Calculated properties

monoclinic ordered Zr<sub>0.5</sub>Ti<sub>0.5</sub>O<sub>2</sub> [C2/m, #12], (100) facet, d<sub>slab</sub> = 5.1 Å
functional: PBE+U
CBM depth below vacuum: 2.93 eV

orthorhombic Ga2 In1 N3 [Cmc2<sub>1</sub>, #36], (100) facet, d<sub>slab</sub> = 5.0 Å
functional: TPSS
CBM depth below vacuum: 4.62 eV

orthorhombic In1 N3 Sc1 Y1 [Imm2, #44], (010) facet, d<sub>slab</sub> = 9.4 Å
functional: PBEsol
CBM depth below vacuum: 2.74 eV

zinc-blende AlAs [F-43m], (110) surface, 12.2 Å film
functional: PBE0@PBE
CBM depth below vacuum: 3.79 eV
expt.: AlAs (zincblende, F-43m): electron affinity 3.5 eV (298 K)

trigonal SnO<sub>2</sub> (stannic oxide) [P3<sub>2</sub>21, #154], (0001) facet, d<sub>slab</sub> = 6.3 Å
functional: MS2
CBM depth below vacuum: 6.27 eV
expt.: SnO2 (P42/mnm): electron affinity 4.9 eV

rhombohedral CdCl<sub>2</sub> (cadmium(II) chloride) [R-3m, #166], nanosheet, 1-layer-thick film
functional: HSE06@PBE
CBM depth below vacuum: 3.70 eV

Ga2NP [R3m], (11-20) surface, 7.0 Å film
functional: PBE+D4
CBM depth below vacuum: 4.25 eV

Cr1 Ge1 Te3, nanosheet
functional: revTPSS
CBM depth below vacuum: 4.61 eV

2H-WSSe [P63mc], sheet, 3 layers
functional: revTPSS
remark: doubtful
CBM depth below vacuum: 3.37 eV

brucite (MgH<sub>2</sub>O<sub>2</sub>), nanosheet, N = 2 layers
functional: PBE+D3
CBM depth below vacuum: 0.40 eV

trigonal ordered In<sub>0.5</sub>Al<sub>0.5</sub>As<sub>0.5</sub>Sb<sub>0.5</sub> [P3m1, #156], (11-20) facet, d<sub>slab</sub> = 6.5 Å
functional: PBE
CBM depth below vacuum: 4.31 eV

tetragonal ordered Hf<sub>0.5</sub>Zr<sub>0.5</sub>O<sub>2</sub> [I4<sub>1</sub>/a, #88], (110) facet, d<sub>slab</sub> = 3.6 Å
functional: HSE06@PBE
CBM depth below vacuum: 1.73 eV

4H-SiC [P63mc], (10-10) surface, 10.7 Å film, hydrogen-capped
functional: LDA
CBM depth below vacuum: 2.64 eV

rhombohedral ordered CdS<sub>0.5</sub>Se<sub>0.5</sub> [R-3m, #166], (11-20) facet, d<sub>slab</sub> = 7.8 Å
functional: PBE
CBM depth below vacuum: 4.90 eV

diamond cubic Si [Fd-3m], (110) surface, 3.8 Å film, hydrogen-capped
functional: revTPSS
CBM depth below vacuum: 2.97 eV

monoclinic Be1 Cd4 Se2 Te3 [Cm, #8], (010) facet, d<sub>slab</sub> = 6.5 Å
functional: r2SCAN
CBM depth below vacuum: 3.69 eV